At the PBEsol with a finer k-mesh on r²SCAN+rVV10 geometries level, an orthorhombic (Pca2_1) Hf0.5Zr0.5O2(001) ferroelectric capacitor with O-terminated IrO2(100) electrodes at zero bias (8 cation planes thick, ordered alloy, rutile IrO2 strained to fit the film, abrupt single-domain model, polarization counted from cubic fluorite, with 1/2 O removed and 1/2 F added for each outermost cation at its top interface, polarized toward the top interface) (remark: not checked against measurements; an electrode reconstructed; the film became distorted at an interface; the reference film became distorted at an interface; includes any change in the interface's reconstruction) shows an energy change from the stoichiometric interface (relative to O2 and F2 at 0 K, uncorrected) of -0.65 eV per O replaced.